According to r2SCAN (our DFT code, on a learned potential's structure), the C-doped Ru (10-14) GB (substitutional, tight site) has a specific resistance of 0.7564 fΩ m².
According to LDA (SIESTA, unrelaxed, basis: double-ζ polarised), the Σ5(310) boundary in a bicrystal of iridium has a specific resistance of 0.7415 fΩ m².
According to r2SCAN (CP2K, on a learned potential's structure), a (11-24) GB in Ru (model 2) has a specific resistance of 0.6714 fΩ m².
According to LDA (SIESTA, on a learned potential's structure, single-ζ), the S-substituted Mo Σ3(110) twist grain boundary (loose site) has a specific resistance of 0.8662 fΩ m².
At the LDA (CP2K, on a learned potential's structure) level, the iridium Σ19(331) boundary with N incorporated interstitially at position no. 1 shows a specific resistance of 0.7546 fΩ m².
At the LDA (SIESTA, on a learned potential's structure, single-ζ) level, the Cu Σ19(331) GB with S substituting for Cu at the open site shows a specific resistance of 0.9477 fΩ m².
According to LDA (SIESTA, unrelaxed, basis: double-ζ polarised), the Σ9(221) interface in a bicrystal of rhodium has a specific resistance of 0.3933 fΩ m².
According to LDA (CP2K, on a learned potential's structure), a Σ7 twist (0001) grain boundary in Ru with S for its roomy atom has a specific resistance of 0.5489 fΩ m².
According to r2SCAN (CP2K, on a learned potential's structure), the Ru(10-11) GB in a 2× supercell with O_Ru at the expanded site has a specific resistance of 0.6251 fΩ m².
At the LDA (CP2K, unrelaxed, basis: double-ζ polarised) level, Cu Σ7(111) twist GB + 2 vacancies (large-volume site and small-volume site) shows a specific resistance of 0.2988 fΩ m².
According to LDA (SIESTA, on a learned potential's structure, single-ζ), Cu Σ5(310) GB + C_i (site 2) + O_Cu (loose site) has a specific resistance of 1.490 fΩ m².
At the LDA (SIESTA, unrelaxed, minimal basis) level, the Cu Σ13(510) GB + C_i (site 2) shows a specific resistance of 0.4126 fΩ m².